Compound	Case	Theory	Remark	Result
amorphous Ge10As17Te73 (at.%)	-	r2SCAN with HSE06's shift	a learned potential made the glass; this method failed a lab check: Tauc gap, between like materials	calculated Tauc gap 0.614 eV
ζ-Nb2O5	Cl replacing O (ClO), Wyckoff position 8f (0.11, 0.45, 0.97)	r2SCAN with HSE06 band edges	further charges may be stable	(+1/0) level relative to the valence band maximum 3.52 eV; (+1/0) level's depth below the conduction band minimum 0.55 eV